First-principles data

At the HSE06 ΔSCF on r²SCAN geometries level, a Hg-on-Ga substitution (Hg_Ga) in monoclinic InGaZnO4 in P2/m (Ga and Zn ordered in rows, charge -1, atom: Ga with 5 O at 1.88 to 1.97 Å, 3.2 Å from the defect) (remark: such values missed their lab check, which had only other elements) shows an EB(Ga 2p) − EB(Ga 2p, perfect crystal) of -0.65 eV.
At the LAK ΔSCF on r²SCAN geometries level, a Ga atom (neighbours O at 1.86, 1.92, 1.93 and 2.07 Å; H at 1.62 Å; nearest metal Ga at 2.95 Å; 1.62 Å from the defect) at an O vacancy holding one H (charge +1; as H on metal; the missing O was bonded to 3 Ga; nearest metals Ga at 1.7 Å, Ga at 2.0 Å, Ga at 2.0 Å, Ga at 2.9 Å and Ga at 3.1 Å) in Ga2O3 (amorphous) (remark: not checked against measurements; a learned potential made the glass; without the cell's charged background, about 0.2 eV higher per unit of positive charge) shows a XPS chemical shift ΔEb of the Ga 2p level relative to its mean in the defect-free film of 0.21 eV.
At the HSE06 ΔSCF on r²SCAN geometries level, the N-N pair (N_i–N_i) in wurtzite GaN (charge 0, atom: Ga with 5 N at 1.98 to 2.04 Å, 2.0 Å from the defect) (remark: such values missed their lab check, which had only other elements) shows an EB(Ga 2p) − EB(Ga 2p, perfect crystal) of -0.25 eV.
According to HSE06 ΔSCF on r²SCAN geometries, a Ga atom (neighbours O at 1.83, 1.83 and 1.87 Å; H at 1.61 Å; nearest metal Zn at 2.89 Å; 1.61 Å from the defect) at interstitial H (charge -1; as H on metal; nearest metals Ga at 1.6 Å, Zn at 2.0 Å, Zn at 2.8 Å, Zn at 2.9 Å and Zn at 3.1 Å) in amorphous ternary oxide containing gallium and zinc in a mole ratio of 1 to 5 (remark: not checked against measurements; a learned potential made the glass; usually not the lowest form at this charge; includes a lasting rearrangement of the glass; without the cell's charged background, about 0.2 eV higher per unit of positive charge) has a XPS chemical shift ΔEb of the Ga 2p level relative to its mean in the defect-free film of -0.33 eV.
According to r²SCAN ΔSCF, a Ga atom (with a share of the trapped electrons; neighbours O at 1.89, 1.90 and 1.90 Å; nearest metal In at 2.59 Å; 2.83 Å from the defect) at interstitial H (charge -1; as a hydroxyl; nearest metals Zn at 2.3 Å, Zn at 2.4 Å, Ga at 2.7 Å, Zn at 2.7 Å and Ga at 2.7 Å) in amorphous In-Ga-Zn oxide (In:Ga:Zn = 2:2:1) (remark: not checked against measurements; a learned potential made the glass; the structure isn't a minimum in HSE06; metals trap two of the electrons, and in HSE06 such forms are almost never as stable as charge +1; without the cell's charged background, about 0.2 eV higher per unit of positive charge) has a XPS chemical shift ΔEb of the Ga 2p level relative to its mean in the defect-free film of -0.51 eV.